First-principles data

monoclinic ordered Mg<sub>0.75</sub>Zn<sub>0.25</sub>O [C2/m] (ε<sub>biax</sub> = -3.6% in the (001) plane) was studied in vdW-DF-C09 (remark: doubtful), where its hole mass (harmonic mean over directions) equals 1.443 m_e.
rock-salt MgSe [Fm-3m] was studied in r2SCAN meta-GGA, where its volume equals 20.4 Å³ per atom.
hexagonal TiMoCo<sub>6</sub> [P-6m2] (ε<sub>biax</sub> = -1.2% in the (0001) plane) was studied in r2SCAN meta-GGA, where its volume equals 10.9 Å³ per atom.
Within r2SCAN meta-GGA, bcc Ta (+4.5% biaxial (110) strain at constant perpendicular cell length) is found to have a mean distance to the nearest neighbour of 2.909 Å, a shortest distance from Ta to its first shell of neighbours of 2.909 Å and a longest distance from Ta to its first shell of neighbours of 2.994 Å.
Within GGA-PBE, HfSnO4 [Cmmm] (+3% uniaxial strain along [100], other dimensions held) is found to have a lowest optical phonon at the zone centre (negative if imaginary) of 109.9 cm⁻¹ and a mean electronic relative permittivity of 4.616.
cubic Rb<sub>2</sub>TeBr<sub>6</sub> [Fm-3m] (at the lattice parameters of Rb<sub>2</sub>TeCl<sub>6</sub>) was studied in GGA-PBEsol (remark: without LO-TO splitting), where its top optical phonon equals 230 cm⁻¹.
Within RPBE, trigonal ordered GaP<sub>0.5</sub>Sb<sub>0.5</sub> [P3m1] (at the lattice parameters of Al<sub>2</sub>PSb) is found to have a density of states within about 0.2 eV of the Fermi level of 0.049 states/eV per atom.
trigonal WSiC<sub>2</sub> [P3m1] was studied in PET-OMat-S (machine-learned potential), where its volume equals 11.7 Å³ per atom.
cubic double perovskite Sr<sub>2</sub>AlSbO<sub>6</sub> was studied in PET-OMAD-S (machine-learned potential), where its volume equals 11.7 Å³ per atom.
tetragonal HfAlC<sub>2</sub> [P4/mmm] was studied in r2SCAN meta-GGA, where its volume equals 11.4 Å³ per atom.
trigonal ordered MoS<sub>1.5</sub>Se<sub>0.5</sub> [P3m1] (ε<sub>biax</sub> = +3% in the (0001) plane) was studied in PET-OMAD-S+D3(BJ) (machine-learned potential), where its energy relative to the unstrained cell equals 24.87 meV/atom and its mean in-plane stress, positive in tension equals 7.585 GPa.
Within GGA-PBEsol, monoclinic Na<sub>3</sub>MnCPO<sub>7</sub> [P2<sub>1</sub>/m] (-1.6% [010] uniaxial strain) is found to have a longest distance from Mn to its first shell of neighbours of 2.403 Å and a mean transverse strain of 0.386 %.
Within GGA-PBEsol, rhombohedral ordered In<sub>0.5</sub>Ga<sub>0.5</sub>N [R-3m] is found to have an energy of formation of 0.03 eV per atom.
Within GGA-PBEsol, monoclinic ordered Hf<sub>0.25</sub>Ti<sub>0.75</sub>O<sub>2</sub> [Cm] is found to have a mean electron mass of 0.68 electron masses.
Within SevenNet-l3i5 (machine-learned potential), Cd2HgZnS4 [P3m1] (-1% uniaxial strain along [11-20]) is found to have a volume of 24.8 Å³ per atom.
Within DFT-LDA, Co2Ir [I4/mmm] (on the lattice of Co2Cu) is found to have a density of states within about 0.2 eV of the Fermi level of 1.348 states/eV per atom, a mean Fermi velocity of 3.370 10⁵ m/s, a spin polarisation near the Fermi level of -2.59 % and a largest spin moment on one atom of 1.309 μB.
pyrochlore Ca<sub>2</sub>Ta<sub>2</sub>O<sub>7</sub> was studied in GGA-PBEsol, where its energy of formation equals -3.12 eV per atom.
orthorhombic In<sub>5</sub>P<sub>2</sub>As<sub>2</sub>Sb [Imm2] (ε<sub>biax</sub> = +3% in the (001) plane) was studied in GFN1-xTB (tight binding), where its volume equals 28.9 Å³ per atom.
A freestanding sheet of GeSe<sub>2</sub> (at the lattice parameters of HfSe<sub>2</sub>) was studied in GGA-PBEsol, where its electron affinity equals 5.91 eV.
Within PBE+U, orthorhombic Cs<sub>2</sub>Li<sub>3</sub>FeO<sub>4</sub> [Ibam] is found to have an energy of formation of -1.86 eV per atom.
In2Sb2S3Te3 [Cm] was studied in GGA-PBEsol, where its energy of formation equals -0.24 eV per atom.
triclinic ordered NbAs<sub>0.75</sub>P<sub>0.25</sub> [P1] (P1 atomic arrangement with 38% mixed pairs) was studied in r2SCAN+D3(BJ)-ATM (remark: doubtful: it includes the strain energy of another functional's geometry), where its energy of formation equals -0.90 eV per atom.
Within SevenNet-l3i5 (machine-learned potential), Li6CS [P-6m2] is found to have a shear modulus (Hill average) of 13.22 GPa, a Young's modulus (Hill average) of 35.79 GPa, an elastic constant C11 of 73.08 GPa, an elastic constant C12 of 65.14 GPa, an elastic constant C13 of 1.57 GPa and an elastic constant C33 of 90.46 GPa.
Ba2TiPbO6 [Fm-3m] was studied in GGA-PBE, where its mean electron mass equals 0.37 electron masses.